Relaxed structures from a DFT study of interstitial H near the interface of amorphous HfO2 on amorphous In2O3

They can include metastable forms and reference structures, such as a clean host or a free molecule. Learned potentials proposed many of the starting structures, and made any amorphous part.

A periodic cell (HHf40In52O158, charge +1), relaxed in r2SCAN:
251
Lattice="11 0 0 0 11 0 0 0 26.2338" pbc="T T T"
O 10.871 9.512 -0.002
Hf 7.715 8.147 0.203
Hf 5.632 5.452 0.306
O 9.521 7.183 0.281
O 5.817 9.483 0.281
O 10.95 4.584 0.399
In 1.808 5.671 0.492
O 3.919 6.405 0.5
O 1.029 0.851 0.58
In 9.806 0.244 0.658
O 7.694 0.911 0.761
O 2.681 3.68 0.992
O 2.756 9.682 1.123
In 4.268 8.274 1.321
In 5.685 0.358 1.402
In 0.714 2.918 1.407
O 3.74 1.286 1.601
O 6.511 7.165 1.599
O 8.654 9.393 1.639
O 9.862 2.009 1.925
In 10.734 8.325 1.857
In 7.877 2.882 2.034
O 1.511 7.205 2.02
O 5.579 4.6 2.099
In 2.084 0.162 2.454
O 6.063 2.023 2.661
In 4.17 3.083 2.68
O 0.936 4.717 2.891
O 0.192 10.155 3.049
O 8.165 4.707 3.165
O 1.3 1.949 3.306
O 4.292 7.473 3.345
In 7.482 9.261 3.299
O 5.594 10.2 3.251
In 6.298 6.055 3.439
In 10.108 5.375 3.576
In 2.357 6.429 3.718
O 9.996 7.477 3.694
In 10.238 1.486 3.968
O 8.206 2.012 4.092
O 3.473 4.539 4.131
O 7.092 7.66 4.455
O 2.656 10.575 4.507
In 6.299 0.97 4.592
O 4.294 2.033 4.649
In 1.568 3.598 4.626
In 4.233 9.066 4.795
O 10.386 3.476 4.887
O 7.885 10.458 4.945
In 0.764 9.584 5.015
O 2.239 8.048 5.185
In 8.11 3.752 5.293
O 6.3 5.102 5.386
O 1.264 5.609 5.498
In 8.878 7.586 5.569
O 10.69 0.474 5.711
O 9.169 5.566 5.67
In 4.736 3.736 5.818
In 3.183 0.885 6.136
O 5.083 10.719 6.142
O 6.649 2.477 6.206
O 1.815 2.575 6.425
O 10.329 8.881 6.456
O 4.578 7.95 6.62
In 8.966 10.561 6.679
In 10.753 4.846 6.826
In 2.595 6.734 6.886
O 4.108 5.228 7.203
In 5.953 6.373 7.166
O 7.551 7.932 7.158
In 0.31 1.612 7.55
O 4.185 2.356 7.48
O 1.861 10.912 7.611
O 9.789 3.143 7.654
In 5.682 9.397 7.841
In 6.024 1.456 7.907
O 1.488 5.007 8.079
O 7.388 10.812 8.097
O 10.099 0.111 8.417
O 1.537 7.699 8.379
In 2.922 3.633 8.545
O 9.804 5.999 8.488
In 0.402 9.393 8.54
O 7.188 5.209 8.582
O 4.684 10.966 8.999
In 8.166 7.249 9.07
O 5.933 7.747 9.119
O 1.491 2.153 9.368
In 9.033 4.002 9.411
In 0.626 6.179 9.537
In 2.674 0.357 9.61
O 6.474 2.349 9.71
O 9.596 8.817 9.655
In 8.624 10.863 10.021
O 4.046 4.351 10.088
In 6.069 4.407 10.158
O 1.4 9.929 10.395
O 10.761 4.499 10.52
O 9.358 1.87 10.612
In 5.489 0.848 10.878
O 6.66 10.096 10.911
In 0.376 2.598 11.169
O 7.901 7.333 11.191
O 3.61 7.447 11.227
In 5.71 8.015 11.191
O 7.933 4.31 11.25
O 3.522 1.178 11.372
O 0.607 7.046 11.392
O 5.765 5.839 11.737
In 9.741 8.231 11.736
In 3.696 5.454 11.897
In 2.023 8.599 11.877
O 2.038 4.184 11.965
O 8.998 10.252 12.091
In 8.345 2.599 12.404
O 6.612 1.377 12.542
In 0.265 5.31 12.687
In 7.672 5.853 12.763
O 0.899 1.388 12.853
H 5.452 2.665 12.976
O 10.275 3.534 12.97
In 2.887 2.355 13.076
O 4.772 3.368 13.159
O 5.862 8.69 13.209
O 0.223 8.947 13.183
In 7.112 10.369 13.17
O 9.563 6.697 13.289
O 3.132 9.01 13.583
In 10.325 10.791 13.605
O 9.188 1.503 14.03
O 4.046 5.905 14.111
O 7.278 3.624 14.157
O 1.652 3.707 14.437
O 0.89 6.301 14.47
O 3.632 1.019 14.585
O 6.728 6.139 14.601
Hf 0.105 2.531 14.697
Hf 4.578 8.066 14.746
O 8.983 9.284 14.813
In 2.245 10.421 14.809
Hf 5.471 4.413 14.891
Hf 10.52 7.773 14.948
O 6.921 0.321 15.122
O 0.485 0.462 15.246
Hf 2.438 5.419 15.484
Hf 7.938 2.245 15.603
O 9.678 3.614 15.667
O 1.111 8.747 15.686
O 6.178 8.43 15.909
O 3.684 3.874 15.962
O 3.871 9.726 16.047
Hf 4.931 0.635 16.162
O 5.934 2.615 16.228
O 9.312 6.505 16.211
O 3.334 7.153 16.236
Hf 7.229 6.889 16.488
O 9.13 0.936 16.605
Hf 8.183 10.139 16.556
O 0.868 2.4 16.692
O 5.773 5.394 16.74
O 10.177 9.744 17.218
Hf 9.421 4.715 17.298
O 1.724 5.044 17.329
Hf 2.291 8.517 17.328
Hf 0.076 0.672 17.497
O 8.041 3.243 17.5
O 6.257 10.716 17.451
O 3.694 1.191 17.612
Hf 2.57 3.082 17.641
O 8.009 8.396 17.732
O 1.673 10.421 17.804
Hf 6.27 4.004 18.045
O 0.687 7.479 18.108
O 7.711 5.642 18.259
O 4.42 3.45 18.555
O 10.619 4.453 18.805
Hf 10.021 8.621 18.884
O 8.391 10.455 18.889
O 1.505 1.613 19.016
O 10.068 1.567 19.09
Hf 6.547 9.704 19.128
O 3.212 9.003 19.155
Hf 1.222 5.816 19.345
O 5.88 7.827 19.324
Hf 2.948 0.132 19.358
O 2.129 3.87 19.606
O 3.169 6.225 19.566
O 9.054 7.217 19.947
O 4.966 10.741 19.907
Hf 0.243 2.916 20.142
O 6.156 4.479 20.095
Hf 7.17 6.417 20.224
O 10.531 9.947 20.277
Hf 8.911 0.628 20.464
Hf 4.094 3.673 20.517
Hf 4.037 7.653 20.479
O 7.194 1.823 20.624
O 0.497 7.454 20.593
O 3.686 1.71 20.791
O 7.135 10.246 21.106
O 0.311 4.924 21.175
O 1.976 10.726 21.212
O 8.446 5.141 21.312
O 9.576 2.511 21.382
Hf 5.614 0.792 21.548
O 5.493 6.669 21.491
Hf 0.875 9.097 21.734
Hf 9.917 6.537 21.835
Hf 7.46 3.506 21.86
O 1.095 2.463 21.994
O 3.196 4.721 21.976
O 7.801 7.602 22.021
O 2.803 8.056 22.017
O 5.373 2.873 22.169
O 9.306 0.133 22.407
O 10.025 8.531 22.637
O 4.264 10.93 22.745
Hf 2.471 1.06 22.816
Hf 8.044 9.561 22.892
Hf 1.327 4.446 23.005
O 6.463 4.802 23.21
O 0.691 6.483 23.168
Hf 10.232 1.786 23.309
Hf 6.461 6.825 23.37
O 6.786 0.345 23.561
O 8.216 2.822 23.565
Hf 4.444 4.392 23.607
O 6.159 8.849 23.668
O 0.811 0.592 23.823
O 2.99 2.821 23.809
O 1.18 9.045 23.812
O 9.265 6.28 23.904
O 4.545 6.439 23.939
O 10.774 3.656 24.005
Hf 2.627 7.314 23.987
O 2.49 5.228 24.512
Hf 5.024 10.317 24.551
Hf 10.475 7.88 24.677
O 8.592 9.022 24.8
O 3.129 0.432 24.87
O 3.528 8.905 24.943
O 9.353 1.151 25.057
Hf 7.412 1.77 25.11
In 9.378 4.717 25.293
O 6.91 6.564 25.39
O 4.969 3.87 25.5
O 5.46 1.138 25.605
O 1.276 7.377 25.591
Hf 1.771 10.096 25.552
In 3.517 2.25 25.872
O 7.774 3.658 26.214

A periodic cell (HHf40In52O158, charge +1), relaxed in r2SCAN:
251
Lattice="11 0 0 0 11 0 0 0 26.2338" pbc="T T T"
O 10.877 9.498 0.014
Hf 7.717 8.139 0.228
Hf 5.578 5.481 0.32
O 9.521 7.161 0.282
O 5.818 9.463 0.274
O 10.965 4.58 0.435
O 3.883 6.439 0.527
In 9.821 0.234 0.623
O 1.065 0.843 0.555
In 1.794 5.697 0.598
O 7.724 0.871 0.738
O 2.717 3.681 0.986
O 2.778 9.697 1.101
In 5.727 0.34 1.397
In 0.764 2.902 1.391
In 4.274 8.289 1.388
O 3.787 1.28 1.594
O 6.512 7.167 1.632
O 8.665 9.353 1.677
O 9.908 1.981 1.875
In 10.74 8.344 1.893
In 7.932 2.856 2.031
O 5.586 4.601 2.093
O 1.541 7.286 2.078
In 2.13 0.162 2.442
O 6.105 2.021 2.637
In 4.195 3.075 2.695
O 1.046 4.793 2.881
O 8.251 4.691 3.081
O 0.213 10.199 3.078
O 1.384 1.967 3.273
O 5.645 10.183 3.255
In 6.493 5.948 3.427
O 4.274 7.51 3.377
In 7.503 9.191 3.352
In 10.167 5.342 3.579
O 10.043 7.458 3.721
In 2.378 6.455 3.786
In 10.309 1.416 3.897
O 8.268 1.957 4.07
O 3.515 4.522 4.174
O 7.175 7.568 4.5
O 2.715 10.565 4.487
In 6.36 0.956 4.563
O 4.365 2.007 4.647
In 1.582 3.62 4.642
O 10.439 3.43 4.708
In 4.264 9.056 4.831
In 0.834 9.604 5.042
O 7.904 10.413 4.983
O 2.273 8.052 5.289
In 8.306 3.604 5.421
O 6.413 5.009 5.37
O 1.292 5.595 5.566
In 8.995 7.535 5.621
O 10.74 0.472 5.686
O 9.247 5.503 5.669
In 4.8 3.723 5.815
In 3.23 0.879 6.116
O 6.719 2.41 6.202
O 5.148 10.716 6.176
O 1.864 2.565 6.414
O 10.402 8.896 6.47
O 4.664 7.932 6.623
In 9.027 10.557 6.678
In 10.776 4.954 7.008
In 6.069 6.358 7.042
In 2.643 6.718 6.992
O 4.222 5.214 7.249
O 7.611 7.941 7.155
O 9.675 3.084 7.357
In 0.373 1.591 7.501
O 4.228 2.343 7.468
O 1.923 10.883 7.57
In 6.025 1.364 7.838
In 5.787 9.335 7.839
O 1.588 5.007 8.136
O 7.459 10.787 8.157
O 10.146 6.502 8.283
O 10.187 0.109 8.39
O 7.309 5.176 8.485
In 0.405 9.237 8.545
In 2.981 3.599 8.552
O 1.739 7.675 8.588
In 8.309 7.177 9.025
O 4.75 10.943 8.992
O 6.018 7.667 9.123
In 8.703 3.4 9.217
O 1.524 2.151 9.352
O 6.63 2.448 9.542
In 2.681 0.324 9.563
In 0.725 6.034 9.73
O 9.557 8.885 9.673
O 10.424 4.333 9.93
In 6.017 4.618 10.036
In 8.733 10.857 9.995
O 4.062 4.192 10.2
O 1.375 9.953 10.395
O 9.319 1.829 10.634
In 5.601 0.865 10.807
O 6.478 9.931 11.018
In 0.358 2.886 11.085
O 7.856 4.278 11.113
O 8.285 6.903 11.109
In 5.414 8.073 11.08
H 8.324 5.15 11.153
O 3.453 7.377 11.215
O 3.621 1.103 11.298
O 1.646 4.731 11.531
O 0.481 7.126 11.481
O 5.746 5.975 11.672
In 9.762 8.279 11.762
In 1.973 8.636 11.889
In 3.649 5.38 11.989
O 8.985 10.242 12.034
O 6.795 1.238 12.405
In 8.285 2.693 12.455
O 0.998 1.679 12.767
O 10.187 3.72 12.85
In 3.058 2.192 12.988
In 0.175 5.535 12.978
In 7.381 6.594 12.98
O 4.427 3.694 13.14
O 6.046 8.36 13.194
In 7.105 10.268 13.154
O 0.294 9.104 13.274
O 9.457 6.977 13.507
O 3.276 9.092 13.5
In 10.247 10.857 13.591
O 9.257 1.612 14.016
O 7.139 3.408 14.179
O 3.971 6.088 14.166
O 1.522 4.039 14.253
O 3.656 0.987 14.574
Hf 0.136 2.66 14.581
O 8.817 9.431 14.638
O 6.686 5.938 14.749
In 2.235 10.415 14.745
O 0.754 6.472 14.77
Hf 4.513 8.075 14.801
Hf 5.379 4.263 14.856
O 6.858 0.317 15.101
O 0.51 0.556 15.152
Hf 10.426 8.01 15.189
Hf 2.412 5.502 15.526
Hf 7.924 2.199 15.625
O 9.66 3.628 15.642
O 1.206 8.865 15.708
O 6.226 8.425 15.827
O 3.562 3.84 15.929
O 3.846 9.745 16.076
Hf 4.898 0.618 16.199
O 5.879 2.579 16.285
O 9.168 6.533 16.304
O 3.35 7.202 16.334
Hf 8.05 10.058 16.492
O 9.129 0.799 16.57
O 0.887 2.474 16.594
Hf 7.104 6.814 16.598
O 5.645 5.321 16.812
O 9.999 9.302 16.895
Hf 9.383 4.719 17.286
Hf 0.088 0.798 17.404
O 1.745 5.075 17.377
Hf 2.254 8.551 17.39
O 8.029 3.216 17.477
O 6.239 10.723 17.473
O 3.619 1.153 17.614
Hf 2.557 3.132 17.663
O 7.804 8.374 17.802
O 1.46 10.411 17.915
Hf 6.236 3.95 18.066
O 0.652 7.49 18.107
O 7.65 5.582 18.308
O 4.39 3.389 18.581
O 10.607 4.457 18.779
Hf 9.921 8.619 18.843
O 8.474 10.389 18.808
O 10.064 1.575 19.032
O 1.484 1.691 18.952
Hf 6.56 9.68 19.135
O 3.169 9.063 19.188
Hf 2.908 0.161 19.388
Hf 1.199 5.838 19.367
O 5.822 7.833 19.358
O 2.122 3.907 19.644
O 3.129 6.296 19.565
O 9.033 7.207 19.92
O 4.955 10.729 19.914
Hf 0.224 2.939 20.14
O 6.1 4.466 20.123
Hf 7.125 6.403 20.255
O 10.481 9.914 20.267
Hf 8.938 0.595 20.427
Hf 4.074 3.652 20.546
Hf 4.011 7.688 20.511
O 7.193 1.796 20.588
O 0.48 7.438 20.623
O 3.642 1.691 20.809
O 7.184 10.228 21.06
O 0.276 4.915 21.181
O 1.914 10.745 21.212
O 9.575 2.48 21.345
O 8.427 5.122 21.292
O 5.46 6.684 21.521
Hf 5.624 0.766 21.553
Hf 0.838 9.095 21.742
Hf 7.44 3.481 21.839
Hf 9.894 6.524 21.843
O 1.083 2.467 21.992
O 3.192 4.729 21.984
O 7.794 7.576 22.013
O 2.767 8.064 22.046
O 5.364 2.832 22.167
O 9.315 0.12 22.38
O 10.004 8.517 22.644
O 4.25 10.903 22.729
Hf 2.474 1.061 22.818
Hf 8.047 9.552 22.892
Hf 1.316 4.442 23.022
O 6.447 4.789 23.184
O 0.657 6.46 23.192
Hf 10.231 1.778 23.286
Hf 6.47 6.808 23.397
O 6.777 0.322 23.509
O 8.21 2.781 23.521
Hf 4.432 4.396 23.622
O 6.158 8.836 23.646
O 0.814 0.585 23.82
O 2.988 2.819 23.812
O 1.147 9.027 23.83
O 9.226 6.268 23.904
O 10.76 3.644 24.015
O 4.554 6.433 23.988
Hf 2.612 7.301 24.015
O 2.493 5.219 24.509
Hf 5.022 10.298 24.542
Hf 10.467 7.862 24.693
O 8.58 9.01 24.807
O 3.143 0.435 24.858
O 3.515 8.909 24.921
O 9.355 1.113 25.016
Hf 7.428 1.765 25.101
In 9.401 4.73 25.325
O 6.901 6.553 25.418
O 4.99 3.872 25.505
Hf 1.774 10.108 25.544
O 5.486 1.118 25.585
O 1.263 7.345 25.611
In 3.549 2.242 25.875
O 7.835 3.594 26.189

A periodic cell (HHf40In52O158, charge +1), relaxed in r2SCAN:
251
Lattice="11 0 0 0 11 0 0 0 26.2338" pbc="T T T"
O 10.88 9.498 0.006
Hf 7.717 8.14 0.213
Hf 5.577 5.485 0.318
O 9.525 7.162 0.274
O 5.831 9.471 0.261
O 10.974 4.582 0.408
O 3.885 6.449 0.519
In 9.83 0.237 0.637
O 1.059 0.844 0.564
In 1.799 5.696 0.565
O 7.724 0.879 0.747
O 2.711 3.684 0.99
O 2.779 9.686 1.111
In 5.719 0.348 1.389
In 0.752 2.915 1.403
In 4.297 8.294 1.389
O 3.774 1.28 1.591
O 6.5 7.181 1.63
O 8.659 9.354 1.664
O 9.897 1.997 1.89
In 10.723 8.333 1.886
In 7.915 2.864 2.034
O 5.575 4.61 2.098
O 1.511 7.252 2.067
In 2.114 0.162 2.445
O 6.089 2.023 2.642
In 4.181 3.077 2.691
O 0.995 4.761 2.892
O 8.219 4.694 3.107
O 0.189 10.197 3.058
O 5.614 10.178 3.234
O 1.36 1.964 3.287
In 7.483 9.199 3.329
In 6.445 5.966 3.447
O 4.263 7.495 3.379
In 10.138 5.357 3.598
O 10.027 7.475 3.736
In 2.358 6.444 3.771
In 10.284 1.442 3.915
O 8.242 1.974 4.082
O 3.493 4.521 4.165
O 7.146 7.591 4.49
O 2.668 10.569 4.5
In 6.327 0.954 4.567
In 1.567 3.614 4.649
O 4.335 2.005 4.65
O 10.417 3.437 4.787
In 4.224 9.054 4.825
In 0.775 9.588 5.021
O 7.867 10.422 4.964
O 2.232 8.054 5.257
In 8.251 3.627 5.421
O 6.379 5.028 5.409
O 1.275 5.6 5.553
In 8.937 7.545 5.639
O 10.709 0.48 5.694
O 9.207 5.517 5.656
In 4.776 3.719 5.813
In 3.188 0.876 6.132
O 6.69 2.407 6.214
O 5.084 10.695 6.164
O 1.836 2.572 6.434
O 10.351 8.908 6.473
O 4.602 7.909 6.62
In 8.984 10.576 6.667
In 10.747 4.947 6.96
In 2.609 6.741 6.969
In 6.005 6.339 7.139
O 4.159 5.202 7.241
O 7.555 7.895 7.178
In 0.314 1.62 7.519
O 4.207 2.338 7.473
O 9.658 3.132 7.467
O 1.863 10.912 7.614
In 5.705 9.342 7.831
In 6.008 1.383 7.873
O 1.536 5.024 8.128
O 7.392 10.77 8.103
O 10.028 6.43 8.293
O 10.109 0.139 8.399
In 2.961 3.634 8.529
O 1.666 7.716 8.538
O 7.262 5.159 8.61
In 0.377 9.32 8.556
O 4.68 10.943 9.008
In 8.246 7.203 9.079
O 5.94 7.706 9.12
In 8.739 3.575 9.347
O 1.495 2.186 9.356
In 2.635 0.364 9.604
O 6.591 2.353 9.648
In 0.665 6.112 9.66
O 9.563 8.885 9.682
In 8.627 10.841 9.993
O 10.449 4.431 10.113
O 4.034 4.184 10.184
In 6.025 4.458 10.18
O 1.335 9.988 10.439
O 9.314 1.847 10.64
In 5.504 0.834 10.823
O 6.665 10.107 10.971
In 0.408 2.899 11.096
O 3.553 7.42 11.245
O 7.904 7.38 11.178
In 5.636 8.018 11.157
O 7.831 4.294 11.309
O 3.56 1.154 11.365
O 0.477 7.155 11.423
O 1.711 4.686 11.604
O 5.732 5.907 11.709
In 9.713 8.296 11.79
In 2 8.614 11.858
In 3.672 5.408 11.971
O 9.028 10.326 12.067
In 8.41 2.676 12.443
O 6.656 1.288 12.542
O 0.942 1.586 12.745
In 7.652 5.939 12.713
O 10.27 3.696 12.915
In 0.228 5.534 12.908
In 2.994 2.289 13.08
O 4.514 3.657 13.113
H 6.205 1.819 13.221
O 5.84 8.6 13.189
In 7.213 10.166 13.234
O 0.219 9.048 13.272
In 10.506 10.992 13.341
O 9.512 6.81 13.376
O 3.14 9.085 13.542
O 9.274 1.561 14.016
O 7.149 3.346 14.146
O 4.011 6.062 14.169
O 1.652 3.87 14.25
O 3.698 1.012 14.58
Hf 0.134 2.653 14.634
O 6.793 5.927 14.592
O 0.797 6.411 14.724
Hf 4.507 8.09 14.733
O 8.757 9.273 14.657
Hf 5.411 4.308 14.824
In 2.267 10.44 14.827
O 6.898 0.329 15.09
O 0.526 0.553 15.147
Hf 10.458 8.013 15.126
Hf 2.444 5.492 15.528
Hf 7.963 2.192 15.654
O 9.659 3.626 15.652
O 1.217 8.827 15.706
O 6.187 8.391 15.812
O 3.621 3.853 15.942
O 3.873 9.749 16.084
Hf 4.928 0.62 16.209
O 5.923 2.582 16.287
O 9.254 6.526 16.263
O 3.342 7.18 16.327
Hf 7.17 6.816 16.448
Hf 8.093 10.043 16.471
O 9.15 0.802 16.584
O 0.88 2.461 16.629
O 5.714 5.352 16.719
O 10.049 9.335 16.881
Hf 9.406 4.739 17.302
Hf 0.101 0.766 17.419
O 1.749 5.055 17.367
Hf 2.273 8.521 17.391
O 8.056 3.222 17.501
O 6.277 10.714 17.453
O 3.652 1.167 17.617
Hf 2.579 3.124 17.664
O 7.835 8.36 17.747
O 1.523 10.409 17.876
Hf 6.254 3.98 18.021
O 0.671 7.481 18.127
O 7.67 5.612 18.248
O 4.412 3.429 18.564
O 10.622 4.453 18.794
Hf 9.93 8.611 18.811
O 8.498 10.364 18.811
O 10.084 1.557 19.04
O 1.504 1.668 18.961
Hf 6.582 9.671 19.116
O 3.183 9.042 19.198
Hf 2.931 0.147 19.383
Hf 1.218 5.825 19.376
O 5.848 7.838 19.374
O 2.14 3.89 19.639
O 3.157 6.272 19.564
O 9.066 7.189 19.9
O 4.98 10.729 19.89
Hf 0.245 2.923 20.142
O 6.145 4.463 20.088
Hf 7.154 6.397 20.221
O 10.518 9.891 20.24
Hf 8.949 0.586 20.428
Hf 4.103 3.659 20.534
Hf 4.037 7.666 20.514
O 7.216 1.788 20.59
O 0.518 7.408 20.647
O 3.674 1.693 20.787
O 7.196 10.227 21.049
O 0.297 4.899 21.187
O 1.94 10.739 21.21
O 9.59 2.473 21.346
O 8.442 5.122 21.288
Hf 5.635 0.766 21.534
O 5.488 6.643 21.51
Hf 0.858 9.085 21.729
Hf 7.463 3.476 21.833
Hf 9.912 6.518 21.84
O 1.1 2.454 21.993
O 3.206 4.715 21.982
O 7.809 7.58 21.991
O 2.795 8.052 22.047
O 5.385 2.839 22.149
O 9.337 0.105 22.371
O 10.022 8.511 22.635
O 4.267 10.909 22.723
Hf 2.484 1.052 22.82
Hf 8.055 9.544 22.88
Hf 1.33 4.433 23.024
O 6.471 4.771 23.198
O 0.657 6.446 23.21
Hf 10.242 1.767 23.289
Hf 6.5 6.792 23.381
O 6.794 0.312 23.509
O 8.224 2.77 23.519
Hf 4.451 4.39 23.618
O 6.168 8.823 23.635
O 0.826 0.581 23.826
O 3.001 2.814 23.812
O 1.165 9.025 23.817
O 9.217 6.269 23.894
O 10.769 3.635 24.008
O 4.576 6.425 23.977
Hf 2.634 7.301 24.011
O 2.508 5.219 24.51
Hf 5.037 10.295 24.533
Hf 10.478 7.861 24.684
O 8.588 9.002 24.794
O 3.151 0.424 24.861
O 3.532 8.905 24.921
O 9.363 1.103 25.021
Hf 7.438 1.758 25.1
In 9.4 4.724 25.309
O 6.905 6.549 25.416
O 4.985 3.873 25.511
Hf 1.782 10.092 25.547
O 5.491 1.121 25.578
O 1.281 7.365 25.605
In 3.543 2.24 25.873
O 7.837 3.593 26.187

A periodic cell (HHf40In52O158, charge +1), relaxed in r2SCAN:
251
Lattice="11 0 0 0 11 0 0 0 26.2338" pbc="T T T"
O 10.883 9.495 0.013
Hf 7.718 8.153 0.21
Hf 5.57 5.488 0.32
O 9.526 7.157 0.266
O 5.842 9.476 0.258
O 10.991 4.58 0.408
O 3.888 6.463 0.535
In 9.841 0.24 0.629
O 1.069 0.833 0.573
In 1.806 5.705 0.566
O 7.733 0.88 0.747
O 2.721 3.685 0.994
O 2.795 9.67 1.122
In 5.729 0.346 1.39
In 0.764 2.915 1.416
In 4.33 8.297 1.429
O 3.78 1.272 1.594
O 6.502 7.205 1.657
O 8.659 9.34 1.676
O 9.909 1.99 1.893
In 10.71 8.322 1.897
In 7.927 2.851 2.035
O 5.574 4.607 2.095
O 1.491 7.236 2.087
In 2.124 0.145 2.454
O 6.094 2.017 2.65
In 4.184 3.066 2.696
O 0.998 4.74 2.903
O 8.237 4.687 3.077
O 0.193 10.181 3.068
O 5.613 10.151 3.226
O 1.368 1.943 3.296
In 7.471 9.143 3.333
In 6.477 5.93 3.448
O 4.251 7.485 3.408
In 10.143 5.337 3.616
In 2.355 6.424 3.785
O 10.007 7.458 3.752
In 10.291 1.413 3.914
O 8.248 1.95 4.084
O 3.493 4.493 4.177
O 7.131 7.553 4.527
O 2.666 10.534 4.508
In 6.329 0.921 4.56
O 4.328 1.967 4.653
In 1.567 3.591 4.662
O 10.419 3.408 4.786
In 4.222 9.026 4.866
In 0.772 9.553 5.026
O 7.866 10.389 4.951
O 2.23 8.024 5.291
O 6.384 4.974 5.399
In 8.262 3.569 5.456
O 1.258 5.574 5.561
O 10.706 0.446 5.697
O 9.195 5.476 5.666
In 8.934 7.507 5.67
In 4.777 3.673 5.82
In 3.178 0.845 6.134
O 6.675 2.358 6.216
O 5.081 10.664 6.194
O 1.826 2.547 6.452
O 10.35 8.873 6.481
O 4.599 7.884 6.667
In 8.979 10.538 6.657
In 10.732 4.899 6.977
In 2.594 6.703 6.995
In 6.005 6.3 7.098
O 4.156 5.163 7.233
O 7.54 7.856 7.21
O 9.63 3.065 7.43
In 0.309 1.564 7.527
O 4.194 2.301 7.495
O 1.866 10.88 7.62
In 5.976 1.288 7.847
In 5.719 9.27 7.903
O 1.521 5.005 8.133
O 7.396 10.713 8.085
O 10.024 6.422 8.273
O 10.108 0.068 8.406
In 2.922 3.591 8.521
O 7.265 5.103 8.552
O 1.667 7.674 8.584
In 0.369 9.268 8.576
O 4.69 10.888 9.041
In 8.232 7.12 9.105
O 5.939 7.576 9.174
In 8.693 3.453 9.316
O 1.473 2.153 9.362
In 2.651 0.345 9.604
O 6.599 2.322 9.578
In 0.622 6.066 9.68
O 9.549 8.799 9.714
In 5.996 4.382 10.043
O 10.396 4.367 10.017
In 8.619 10.768 9.991
O 3.998 4.266 10.153
O 1.347 9.972 10.444
O 9.318 1.776 10.623
O 6.694 9.991 10.834
In 5.567 0.78 10.87
In 0.32 2.864 11.081
O 7.862 7.23 11.239
In 5.728 8.056 11.192
O 3.597 1.191 11.32
O 7.774 4.208 11.261
O 3.643 7.444 11.285
O 0.489 7.138 11.448
O 1.618 4.69 11.511
O 5.726 5.657 11.835
In 9.682 8.247 11.817
In 3.506 5.455 11.921
In 2.006 8.606 11.861
O 9.035 10.27 12.063
In 8.268 2.546 12.407
H 5.562 4.835 12.367
O 6.709 1.168 12.512
O 0.955 1.609 12.732
In 7.812 5.747 12.797
O 10.191 3.703 12.875
In 3.047 2.282 13.037
In 0.242 5.5 12.96
O 4.489 3.764 13.091
O 5.844 8.677 13.193
O 0.208 9.04 13.285
In 7.218 10.256 13.261
In 10.509 10.995 13.311
O 9.539 6.791 13.409
O 3.13 9.119 13.531
O 9.278 1.57 14.004
O 7.22 3.521 14.135
O 3.957 6.118 14.13
O 1.618 3.939 14.194
O 3.669 1.058 14.59
Hf 0.128 2.666 14.602
O 6.735 6.023 14.56
O 0.794 6.45 14.747
Hf 4.513 8.117 14.715
O 8.754 9.302 14.69
In 2.263 10.472 14.824
Hf 5.409 4.328 14.86
O 0.509 0.564 15.123
Hf 10.468 8.061 15.143
O 6.917 0.382 15.151
Hf 2.442 5.536 15.527
Hf 7.959 2.239 15.604
O 9.694 3.667 15.638
O 1.228 8.858 15.712
O 6.163 8.433 15.832
O 3.603 3.879 15.913
O 3.88 9.788 16.062
Hf 4.939 0.644 16.193
O 5.919 2.646 16.235
O 9.252 6.563 16.257
O 3.356 7.208 16.328
Hf 7.168 6.868 16.436
Hf 8.107 10.111 16.496
O 9.156 0.874 16.585
O 0.907 2.47 16.589
O 5.716 5.387 16.707
O 10.079 9.419 16.904
Hf 9.411 4.771 17.285
Hf 0.106 0.785 17.403
O 1.756 5.081 17.369
Hf 2.284 8.546 17.394
O 8.052 3.261 17.462
O 6.263 10.744 17.473
O 3.682 1.202 17.621
Hf 2.579 3.145 17.654
O 7.854 8.397 17.74
O 1.55 10.443 17.863
Hf 6.266 4.021 18.019
O 0.674 7.511 18.123
O 7.668 5.647 18.24
O 4.414 3.483 18.544
O 10.622 4.474 18.782
Hf 9.935 8.642 18.814
O 8.495 10.401 18.811
O 1.511 1.698 18.941
O 10.098 1.573 19.038
Hf 6.583 9.692 19.12
O 3.191 9.065 19.196
Hf 2.942 0.174 19.375
Hf 1.221 5.848 19.373
O 5.855 7.855 19.368
O 2.143 3.913 19.634
O 3.158 6.297 19.567
O 9.069 7.215 19.899
O 4.98 10.738 19.906
Hf 0.25 2.946 20.135
O 6.153 4.484 20.084
Hf 7.16 6.421 20.221
O 10.519 9.915 20.243
Hf 8.953 0.612 20.428
Hf 4.106 3.683 20.523
Hf 4.044 7.69 20.514
O 7.218 1.809 20.588
O 0.522 7.433 20.647
O 3.683 1.718 20.772
O 7.202 10.246 21.052
O 0.301 4.922 21.181
O 1.946 10.761 21.203
O 9.594 2.497 21.341
O 8.448 5.142 21.286
Hf 5.64 0.786 21.537
O 5.495 6.666 21.511
Hf 0.865 9.108 21.732
Hf 7.468 3.496 21.831
Hf 9.915 6.54 21.839
O 1.105 2.476 21.988
O 3.211 4.729 21.98
O 7.815 7.598 21.993
O 2.8 8.071 22.046
O 5.388 2.861 22.144
O 9.338 0.127 22.371
O 10.027 8.532 22.638
O 4.269 10.935 22.727
Hf 2.481 1.068 22.823
Hf 8.059 9.563 22.881
Hf 1.331 4.45 23.021
O 6.478 4.787 23.198
O 0.658 6.462 23.211
Hf 10.243 1.788 23.287
Hf 6.508 6.805 23.385
O 6.796 0.325 23.51
O 8.221 2.776 23.513
Hf 4.456 4.4 23.613
O 6.174 8.836 23.637
O 0.823 0.599 23.817
O 3.007 2.824 23.813
O 1.171 9.04 23.82
O 9.214 6.286 23.894
O 10.765 3.659 24.002
O 4.583 6.435 23.979
Hf 2.641 7.314 24.009
O 2.511 5.232 24.508
Hf 5.04 10.306 24.533
Hf 10.484 7.875 24.684
O 8.593 9.018 24.799
O 3.147 0.429 24.868
O 3.541 8.914 24.914
O 9.37 1.119 25.02
Hf 7.445 1.771 25.101
In 9.408 4.751 25.325
O 6.901 6.559 25.429
O 4.989 3.883 25.508
O 5.496 1.13 25.582
O 1.292 7.381 25.607
Hf 1.797 10.083 25.565
In 3.549 2.243 25.876
O 7.849 3.597 26.186
